First-principles data

Q: What does SevenNet-0 (machine-learned potential) give for ordered Si0.75Ge0.25O2 in P3m1, #156?
A: The ΔE_f is -2.50 eV atom⁻¹.

Q: What does rev-vdW-DF2 give for CuAlSe2 in Amm2, #38?
A: The ΔE_f is -0.37 eV atom⁻¹.

Q: What does MACE-MPA-0 (machine-learned potential) give for HfSnSe2Te2 in Pm, #6 (remark: doubtful: it includes the strain energy of another functional's geometry)?
A: The ΔE_f is -0.63 eV atom⁻¹.

Q: What does DFT (r2SCAN) give for Sc3GaO6 in R3, #146 (remark: doubtful: it includes the strain energy of another functional's geometry)?
A: The ΔE_f is -3.33 eV atom⁻¹.

Task: estimate the DFT (LDA) result for HfNiAl in P-62m, #189 (remark: doubtful: it includes the strain energy of another functional's geometry).
Answer: ΔE_f -0.67 eV atom⁻¹

Task: estimate the DFT (PBE) result for NaInTe2 in I4/mcm, #140 (remark: doubtful: it includes the strain energy of another functional's geometry).
Answer: ΔE_f -0.56 eV atom⁻¹

Task: estimate the PET-MAD-S 1.6 (machine-learned potential) result for ordered ZnSi0.25Ge0.75N2 in P1, #1.
Answer: ΔE_f -0.53 eV atom⁻¹

Task: estimate the MS2 result for vacancy-ordered double perovskite Cs2SnCl6 (remark: doubtful: it includes the strain energy of another functional's geometry).
Answer: ΔE_f -1.70 eV atom⁻¹